RPBE//rev-vdW-DF2 gives the reaction HI* → H* + I* on Ir(111) precovered with 1.9 (MeCp) per nm² (surface cell area 1.61 nm²) (remark: the saddle is mainly another motion than the bond's breaking) a reverse activation barrier from the separately adsorbed products of 1.87 eV.
HSE06 on r2SCAN geometries gives an O atom (bonded to 3 In and 1 Zn; 2.72 Å from the defect) at an O vacancy with one H 3.5 Å away (charge -1; as H on metal; the missing O was bonded to 1 Ga and 3 Zn; the metals nearest to the vacant site are Zn at 1.5 Å, Ga at 1.7 Å, Zn at 2.0 Å, In at 3.3 Å and Ga at 3.5 Å) in amorphous mixed oxide of indium, gallium and zinc in the atomic proportions 3:2:1 (remark: such values missed their lab check; a learned potential made the glass; metals trap two of the electrons, and in HSE06 such forms are almost never as stable as charge +1) a ¹⁷O C_Q of -2.95 MHz.